Within r2SCAN+rVV10//rev-vdW-DF2, CH3NCH2* dissociation to CH3NCH* + H* on the CoSi2(110) surface exposing both Co and Si (remark: the same calculation in rev-vdW-DF2 missed its lab check) is found to have an activation energy from the adsorbed reactant of 0.53 eV and an apparent activation energy relative to the gas-phase reactant of -1.56 eV. the reaction Al(MeCp)* → Al* + (MeCp)* on Al-terminated D023-ZrAl3(110) was studied in r2SCAN+rVV10//rev-vdW-DF2 (remark: the same calculation in rev-vdW-DF2 missed its lab check; DFT didn't follow the whole path), where its activation energy from the adsorbed reactant equals 0.76 eV and its apparent activation energy relative to the gas-phase reactant equals -1.48 eV. Within optB88-vdW//rev-vdW-DF2, CH3CH2OH* → CH3CH2O* + H* on EtCp-precovered Mo(110) (2.3 EtCp/nm²) (1.75 nm² of surface per periodic cell) (remark: the same calculation in rev-vdW-DF2 missed its lab check on clean surfaces' barriers) is found to have an activation energy from the adsorbed reactant of 0.13 eV and a transition-state energy relative to the separately adsorbed products of 1.95 eV. the splitting of CH2NH2* into CH2* and NH2* on the NiAl(100) surface with aluminum as the outermost layer was studied in rev-vdW-DF2 (remark: this method missed its lab check), where its activation energy from the adsorbed reactant equals 1.30 eV. Within rev-vdW-DF2, *CH3CH2I → *C2H5 + *I on CH2CHCH2*-precovered Ru(0001), 2.9 CH2CHCH2* nm⁻² (1.02 nm² of surface per periodic cell) (remark: this method missed its lab check on clean surfaces' barriers; the program warned about an electronic state) is found to have an activation energy from the adsorbed reactant of 0.22 eV, a transition-state energy relative to the separately adsorbed products of 1.83 eV and a TS energy shift, covered minus clean surface, gas-referenced of 0.39 eV. Within optB88-vdW//rev-vdW-DF2, CpRh(COD)* -> CpRh(cyclo[CH2CH2CHCHCH2CHCHCH])* + H* on rhodium(211) (cod: 1,5-cyclooctadiene) (remark: the same calculation in rev-vdW-DF2 missed its lab check; an adsorbate's ring lies on the surface, and has nearly left its metal) is found to have an activation energy from the adsorbed reactant of 0.51 eV. Within r2SCAN+rVV10//rev-vdW-DF2, the reaction Ir(C2H4)2(acac)* → Ir(CH3C(O)CHC(CH2)O)(C2H4)2* + H* on Ir(100) (acac: acetylacetonate) (remark: the same calculation in rev-vdW-DF2 missed its lab check; it probably has a faster way to split) is found to have an activation energy from the adsorbed reactant of 0.49 eV and an apparent activation energy relative to the gas-phase reactant of -3.80 eV. AlH2I* → AlH2* + I*, Al/Cu-terminated η2-CuAl(001), axes b < c < a was studied in RPBE//rev-vdW-DF2, where its activation energy from the adsorbed reactant equals 0.32 eV and its apparent activation energy relative to the gas-phase reactant equals -1.36 eV. Within RPBE//rev-vdW-DF2, the reaction SiCl3I* → SiCl3* + I* on Ni/Si-terminated NiSi(010) (axes b < a < c) (remark: the reactant is unbound in this method, so this means little) is found to have an activation energy from the adsorbed reactant of 0.53 eV. the reaction CNH* → NH* + C* on Al/Ru-terminated RuAl(110) was studied in RPBE//rev-vdW-DF2, where its activation energy from the adsorbed reactant equals 1.17 eV. dissociation of adsorbed SiH3CH3 into SiH2CH3* and H* on Si-terminated MoSi2(112) (tetragonal phase) bearing 2.4 (CH3)3CN per nm² (1.65 nm² of surface per periodic cell) was studied in optB88-vdW//rev-vdW-DF2 (remark: the same calculation in rev-vdW-DF2 missed its lab check on clean surfaces' barriers), where its activation energy from the adsorbed reactant equals 1.29 eV, its transition-state energy relative to the separately adsorbed products equals 1.88 eV and its apparent activation energy relative to the gas-phase reactant equals 0.88 eV. the surface reaction SiF3N(CH3)2_ads → SiF2N(CH3)2_ads + F_ads on C54-type TiSi2(131) terminated by both Si and Ti atoms (axis convention a < b < c) was studied in rev-vdW-DF2 (remark: this method missed its lab check; DFT didn't follow the whole path), where its activation energy from the adsorbed reactant equals 0.22 eV and its apparent activation energy relative to the gas-phase reactant equals -0.87 eV.